We ran BEEF-vdW on WV2Ru5 (space group Fmm2) and found that its mean atomic volume is 14 A^3/atom.
We ran HSE06 hybrid DFT on Zr4AuAg (space group P4/mmm) and found that its mean atomic volume is 21 A^3/atom.
When YCo2SiP (space group I4mm) is calculated with r2SCAN+rVV10, the calculated electronic band gap is 0.0 eV.
When La3YPd4O10 (space group Pm) is calculated with r2SCAN meta-GGA, the ε∞ (isotropic average) is 6.575 and the n_avg (long-wavelength limit, mean over directions) is 2.564.
When YAlC (space group Cmcm) is calculated with r2SCAN meta-GGA, the lattice parameter along the a axis is 3.405 angstrom, the unit-cell parameter b is 11.44 angstrom, the c is 5.048 angstrom, the density ρ is 4.322 g/cc and the average nearest-neighbour interatomic distance is 2.193 angstrom.
We ran HSE12 on YAuSTe (space group R-3m) and found that its compression modulus is 67 GPa.
When Sn4S3Te (space group C2/m) is calculated with DFT (PBEsol), the enthalpy of formation is -0.4 eV/atom.
When ordered Zn0.25Cd0.75S0.25Se0.5Te0.25 (space group Cm) (+2% uniaxial strain along [010]) is calculated with HSE06 hybrid DFT, the mean atomic volume is 28 A^3/atom.
We ran r2SCAN+D4 on Cs2Li4BiSb (space group Pmm2) and found that its mean atomic volume is 33 A^3/atom.
When Ag2Al2TeSe3 (space group C2) is calculated with DSH, the calculated electronic band gap is 2.6 eV.
When GaAlAsSb (space group R3m) is calculated with N12-SX, the calculated lowest direct band-gap energy E_dir is 0.223 eV.
We ran r2SCAN+D3(BJ) on W2MoS5Te (space group P3m1) and found that its enthalpy of formation is -0.8 eV/atom.
When tetragonal perovskite cesium strontium chloride is calculated with BEEF-vdW, the mean atomic volume is 38 A^3/atom.
We ran r2SCAN-L on Ac4Se3SBr4 (space group I-42m) (remark: doubtful: it includes the strain energy of another functional's geometry) and found that its enthalpy of formation is -2.4 eV/atom.
We ran HSE06 hybrid DFT on Sn3Pb2Si3 (space group Amm2) (at 1 GPa) and found that its calculated electronic band gap is 0.0 eV.
When Fe2Al3Ga (space group C2) is calculated with r2SCAN meta-GGA, the lattice parameter along the a axis is 4.583 angstrom, the unit-cell parameter b is 7.735 angstrom, the c is 4.819 angstrom, the density ρ is 5.784 g/cc, the average nearest-neighbour interatomic distance is 2.483 angstrom and the angle β between the conventional lattice vectors a and c is 118.1 degrees.